Computed values

| compound | case | functional | remark | result |
|---|---|---|---|---|
| silicon vacancy close to the interface between an Al2O3 overlayer and 4H-SiC(0001) | 4H-SiC (0001) (Si face) against Al2O3, interface 1, 0.8 Å deep on the 4H-SiC side, C_3O_1 site | TASK | one site in one model; a metastable level in HSE06; the defect moves or rebonds away from this site; the same calculation in HSE06 missed its lab check | +2/+1 trap level above the valence band edge of 4H-SiC 1.79 eV |
| an O vacancy near the interface of SiO2 on the polar faces of 4H-SiC | 1.7 Å into the amorphous SiO2 from interface 2, the C face, (000-1), of 4H-SiC against SiO2, at a site bonded to 2 Si | DFT-r2SCAN | one site in one model; involves a charge that breaks a bond of the interface's own; the same calculation in HSE06 missed its lab check | 0/-1 trap level above the valence band edge of 4H-SiC 1.96 eV |